{"formula": "amorphous InGaZnO₄", "case": "Ga atom (bonded to 4 O; to 5 O without the defect; 2.28 Å from the defect) at an O vacancy (charge +2; the missing O was bonded to 2 Ga and 1 Zn; nearest metals Zn at 1.8 Å, Ga at 2.2 Å, Ga at 2.3 Å, Zn at 2.9 Å and Zn at 3.4 Å)", "xc": "LAK on r2SCAN geometries", "remark": "such values missed their lab check; a learned potential made the glass", "⁷¹Ga QCC (C_Q) [MHz]": -12.2}